| formula | system | method | IP_vert [eV] | adiabatic ionization energy (AIE) [eV] |
|---|---|---|---|---|
| gaseous 1,3-C4H6 | name: 1,3-butadiene | B2GP-PLYP-D3(BJ)//ωB97X-D3(BJ) | 9.03 | 8.81 |